* CoAsO<sub>2</sub>Cl in P2<sub>1</sub>/m, no. 11: r2SCAN+U heat of formation -1.19 eV per atom
* PtSi<sub>2</sub> in Pnnm, no. 58: DFT (r2SCAN) heat of formation -0.42 eV per atom
* Ba<sub>4</sub>Ni<sub>3</sub>CoS<sub>8</sub> in Amm2, no. 38: DFT (r2SCAN) heat of formation -1.43 eV per atom
* Ti<sub>2</sub>FeRh in P4/mmm, no. 123: DFT (r2SCAN) heat of formation -0.56 eV per atom
* Y<sub>2</sub>Au<sub>2</sub>Al in P4/mbm, no. 127: DFT (r2SCAN) heat of formation -0.81 eV per atom
* Bi4Al7CrO18 in P2: r2SCAN+U heat of formation -2.66 eV per atom
* GaCrF<sub>4</sub> in C2/c, no. 15: r2SCAN+U heat of formation -2.58 eV per atom
* BaPuF<sub>5</sub> in P4/mmm, no. 123: r2SCAN+U heat of formation -4.21 eV per atom